SiF(CH3)3 adsorbed on Pt(111); rev-vdW-DF2; C-Si bond length within the adsorbate 1.87 Å; Si-F bond length within the adsorbate 1.62 Å
SiH2(CH3)2 adsorbate on Ni(111); rev-vdW-DF2 (remark: some starts fell apart, so it may be short-lived); C-Si bond length within the adsorbate 1.88 Å; Si-H bond length within the adsorbate 1.50 Å
SiH(CH3)3 adsorbate on Co(0001); rev-vdW-DF2 (remark: some starts fell apart, so it may be short-lived); C-Si bond length within the adsorbate 1.88 Å; Si-H bond length within the adsorbate 1.50 Å